Task: estimate the rev-vdW-DF2 result for HfRuIrAl (space group F-43m).
Answer: formation energy per atom -0.97 eV per atom

Task: estimate the GGA-PBEsol result for K5AuBr4 (space group C2/m).
Answer: formation energy per atom -1.48 eV per atom

Q: What does rev-vdW-DF2 give for tetragonal Al2NiTa (space group P4/mmm, tetragonal)?
A: The formation energy per atom is -0.46 eV per atom.

Q: What does PET-OMat-S (machine-learned potential) give for Cs3RbCl4 (space group Cmmm)?
A: The formation energy per atom is -2.11 eV per atom.

Task: estimate the PET-OMat-S (machine-learned potential) result for orthorhombic AuY2Ge (space group Amm2, orthorhombic).
Answer: formation energy per atom -0.91 eV per atom

Q: What does r²SCAN give for cubic ZnPtAgSc (space group F-43m, cubic)?
A: The formation energy per atom is -0.65 eV per atom.

Task: estimate the DFT-LDA result for orthorhombic ordered In0.8Al0.2P0.8Sb0.2 (space group Imm2, orthorhombic).
Answer: formation energy per atom -0.23 eV per atom

Q: What does MACE-MPA-0 (machine-learned potential) give for TiZrCGe (space group P-6m2)?
A: The formation energy per atom is -0.78 eV per atom.

Task: estimate the GGA-PBEsol result for rhombohedral SnTiZn2O6 (space group R3, rhombohedral).
Answer: formation energy per atom -1.99 eV per atom

Q: What does GGA-PBEsol give for hexagonal AuRbTe (space group P63/mmc, hexagonal)?
A: The formation energy per atom is -0.63 eV per atom.

Task: estimate the GGA-PBEsol result for orthorhombic InLuCsF7 (space group Amm2, orthorhombic).
Answer: formation energy per atom -3.23 eV per atom

Task: estimate the HSE result for W2RhC (space group P63/mmc) (remark: doubtful: it includes the strain energy of another functional's geometry).
Answer: formation energy per atom 0.00 eV per atom

Task: estimate the optPBE-vdW result for tetragonal SnCuZr2 (space group P4/mmm, tetragonal).
Answer: formation energy per atom -0.29 eV per atom

Q: What does rev-vdW-DF2 give for Mg2Ga2S3Te2 (space group P-3m1)?
A: The formation energy per atom is -0.95 eV per atom.

Task: estimate the GGA-PBEsol result for Mn2FeCoAl8 (space group I4/mmm).
Answer: formation energy per atom -0.32 eV per atom

Q: What does r²SCAN give for tetragonal SnCuAu2Sr (space group I-4m2, tetragonal)?
A: The formation energy per atom is -0.46 eV per atom.

Task: estimate the GGA-PBEsol result for tetragonal ordered Sr0.5Ca0.5HfN2 (space group P4mm, tetragonal).
Answer: formation energy per atom -1.48 eV per atom

Q: What does GGA-PBEsol give for tetragonal SnScAgO4 (space group I-4, tetragonal)?
A: The formation energy per atom is -1.74 eV per atom.

Q: What does BEEF-vdW give for Zr2Ti3Al (space group R-3m)?
A: The formation energy per atom is -0.10 eV per atom.

Task: estimate the MACE-MPA-0 (machine-learned potential) result for Zn4SSeTe2 (space group P3m1).
Answer: formation energy per atom -0.58 eV per atom

Task: estimate the HSE result for YIn2GaN4 (space group Pm).
Answer: formation energy per atom -0.45 eV per atom

Task: estimate the r²SCAN result for YAlHfN2 (space group C2/m) (remark: doubtful: it includes the strain energy of another functional's geometry).
Answer: formation energy per atom -1.33 eV per atom

Q: What does TPSS give for Pb3ZnSTe3 (space group R3m) (remark: doubtful: it includes the strain energy of another functional's geometry)?
A: The formation energy per atom is -0.27 eV per atom.

Task: estimate the MS-PBEl result for PtPN (space group P213).
Answer: formation energy per atom -0.20 eV per atom

Q: What does GGA-PBEsol give for triclinic GaNaGeSeS3 (space group P1, triclinic)?
A: The formation energy per atom is -0.67 eV per atom.

Task: estimate the r²SCAN+D3(BJ)-ATM result for Rb2TeCl6 (space group I4/m) (remark: doubtful: it includes the strain energy of another functional's geometry).
Answer: formation energy per atom -1.54 eV per atom
Experimentally, Rb2TeCl6 (Fm-3m) has a formation enthalpy of -1237 kJ/mol, or -1.425 eV/atom (single crystal, 298 K).

Task: estimate the PET-OMat-S (machine-learned potential) result for trigonal Cd3SeTe2 (space group P3m1, trigonal).
Answer: formation energy per atom -0.50 eV per atom

Task: estimate the PET-OMat-S (machine-learned potential) result for tetragonal NiZnHf (space group I4mm, tetragonal).
Answer: formation energy per atom -0.29 eV per atom

Q: What does GGA-PBEsol give for trigonal Cu3O (space group P-31m, trigonal)?
A: The formation energy per atom is -0.21 eV per atom.

Task: estimate the GGA-PBEsol result for orthorhombic AlRuTi2 (space group Immm, orthorhombic).
Answer: formation energy per atom -0.50 eV per atom

Q: What does MACE-MPA-0+D3(BJ) (machine-learned potential) give for Y2ScCu3O6 (space group C2/m)?
A: The formation energy per atom is -2.48 eV per atom.

Task: estimate the GGA-PBEsol result for trigonal Ta2K3SbO9 (space group P-3m1, trigonal).
Answer: formation energy per atom -2.37 eV per atom